* Heusler MnRh2Si: RPA@PBEsol (remark: doubtful: it includes the strain energy of another functional's geometry) formation energy -0.6 eV per atom
* SrVB4 (P6/mmm): r2SCAN formation energy -0.3 eV per atom
* ordered Hg0.2Zn0.8S0.6Se0.4 (Imm2): vdW-DF-cx (remark: doubtful: it includes the strain energy of another functional's geometry) formation energy -0.7 eV per atom
* PtIn2GeO6 (R3): r2SCAN+D3(BJ) formation energy -1.3 eV per atom
* RbOsOBr4 (C2/m): SevenNet-0 (machine-learned potential) (remark: doubtful: it includes the strain energy of another functional's geometry) formation energy -1.0 eV per atom
* UCoP2 (P4/nmm): PBEsol formation energy -0.8 eV per atom
* Zn7S2Se2Te3 (R3m): r2SCAN formation energy -0.7 eV per atom
* Hf5Se4 (I4/m): r2SCAN+SOC formation energy -1.1 eV per atom